DFT results

Within HISS, Ag substituting for Mo in MoP2 in Cmc21 (8.33% Ag) is found to have a near-Fermi-level density of states (DOS, window half-width ≈ 0.4 eV) of 0.100 states/eV per atom.
IrPt5Pd4Si5 in C2 (far pair) was studied in HSEsol, where its near-Fermi-level density of states (DOS, window half-width ≈ 0.4 eV) equals 0.249 states/eV per atom.
Within r²SCAN, RuNi8 in I4/mmm is found to have a near-Fermi-level density of states (DOS, window half-width ≈ 0.4 eV) of 0.978 states/eV per atom, a DOS spin polarization near E_F of -57.50 % and a largest on-site spin moment of 1.604 μ_B.
Within SG4, Y10In3Te3 in P-62m is found to have a near-Fermi-level density of states (DOS, window half-width ≈ 0.4 eV) of 0.824 states/eV per atom.
Within GGA-PBEsol, a neutral B monovacancy (VB) in Ni2B in Fm-3m (24-atom cell) is found to have a near-Fermi-level density of states (DOS, window half-width ≈ 0.4 eV) of 0.578 states/eV per atom.
Sb-site Pb (PbSb) in Ba6PtSb2 in P31m (1 in 6) was studied in r²SCAN+SOC, where its near-Fermi-level density of states (DOS, window half-width ≈ 0.4 eV) equals 0.828 states/eV per atom.
Within HISS, YAuSi in P63/mmc is found to have a near-Fermi-level density of states (DOS, window half-width ≈ 0.4 eV) of 0.306 states/eV per atom.
Within LDA, Zr3Ti2NbSn2Pb in Amm2 is found to have a near-Fermi-level density of states (DOS, window half-width ≈ 0.4 eV) of 0.770 states/eV per atom.
Within r²SCAN+SOC, Pd5AuAg2 in Pbam is found to have a near-Fermi-level density of states (DOS, window half-width ≈ 0.4 eV) of 0.828 states/eV per atom.
Zn4RuO6 in R-3c was studied in v2-sregTM (remark: doubtful), where its near-Fermi-level density of states (DOS, window half-width ≈ 0.4 eV) equals 0.289 states/eV per atom.
Within HSE03, Nb-site W (WNb) (next to 3 C and 3 N) in TaNb2CN2 in P-6m2 (1 in 16) is found to have a near-Fermi-level density of states (DOS, window half-width ≈ 0.4 eV) of 0.272 states/eV per atom.
Zr4ZnN3 in P63/mmc was studied in r²SCAN, where its near-Fermi-level density of states (DOS, window half-width ≈ 0.4 eV) equals 0.381 states/eV per atom.
YCrPt6 in P4/mmm was studied in vdW-DF-cx, where its near-Fermi-level density of states (DOS, window half-width ≈ 0.4 eV) equals 1.002 states/eV per atom, its DOS spin polarization near E_F equals 41.13 % and its largest on-site spin moment equals 2.727 μ_B.
Rh substituting for Fe in FeSn2 in I4/mcm (1 in 8) was studied in HSE06 (remark: not the ground state), where its near-Fermi-level density of states (DOS, window half-width ≈ 0.4 eV) equals 0.332 states/eV per atom, its DOS spin polarization near E_F equals 2.67 %, its net μ_spin per cell equals 17.95 μ_B and its largest on-site spin moment equals 3.035 μ_B.
Within HSE06, CsKPb2Bi2 in Cm is found to have a near-Fermi-level density of states (DOS, window half-width ≈ 0.4 eV) of 0.061 states/eV per atom.
Within r²SCAN, a neutral N vacancy (site 1 of 3) in Hf4CrN5 in R-3m (40-atom cell) is found to have a near-Fermi-level density of states (DOS, window half-width ≈ 0.4 eV) of 0.278 states/eV per atom, a DOS spin polarization near E_F of -14.32 %, a net μ_spin per cell of 8.827 μ_B and a largest on-site spin moment of 2.266 μ_B.